Simulation summary

| crystal | space group | case | functional | remark | base-10 logarithm of the number of vacancies per host atom needed to bind half of the iodine atoms at 100 °C | base-10 logarithm of the number of vacancies per host atom needed to bind half of the iodine atoms at 400 °C | base-10 logarithm of the number of vacancies per host atom needed to bind half of the iodine atoms at 800 °C |
|---|---|---|---|---|---|---|---|
| Ti2N | P42/mnm | I trapped at a vacancy of N | RPBE on rescaled r2SCAN geometries | not checked against measurements; the lowest interstitial has a host atom off its site, which may take a high barrier to reach; in the undisturbed crystal it would dissolve less, bind to vacancies more strongly and perhaps move faster; the small cell strains the interstitial, raising its energy | -16.5 | -9.4 | -6.0 |